Simulation summary

When the etch step (*O)3Si(OH) + HF(g) + NH3(g) → (*O)2SiF(OH) + *OH + NH3(g) (HF breaking the Si-O back bond, with NH3 as the proton's relay) on hydroxylated α-cristobalite SiO₂(101) surface with a single-silanol density of 4.9 OH/nm² (1.63 nm² cell) is calculated with HSE06-D3(BJ)//r²SCAN+rVV10 (remark: not checked against measurements; a proton is already shared or passed in the adsorbed state; other bonds change too), the combined adsorption energy of the two reactant molecules before reaction (negative = exothermic) is -1.76 eV.
When the etch step (*N)3Si(NH2) + HF(g) + NH3(g) → (*N)2SiF(NH2) + *NH + NH3(g) (HF breaking the Si-N back bond, with NH3 as the proton's relay) on β-Si3N4(10-10) with 4.5 NH2 and 4.5 NH per nm² (1.32 nm² cell) is calculated with HSE06-D3(BJ)//r²SCAN+rVV10 (remark: not checked against measurements), the combined adsorption energy E_ads of both molecules in the pre-reaction complex (negative if favourable) is -1.42 eV, the relative energy of the separated products (separated reactants = 0) is -0.39 eV and the reaction energy E_rxn (separated reactants to separated products, best of the sites sampled) is -0.63 eV.